Calculated properties

| Compound | Case | Theory | Remark | Work function [eV] |
|---|---|---|---|---|
| W₂MoVO₈ (tungsten molybdenum vanadium oxide) | slab cut parallel to the (010) plane, ca. 10 Å thick, in the ordered crystal's own setting, outermost O sites occupied by S | r²SCAN | doubtful | 5.08 |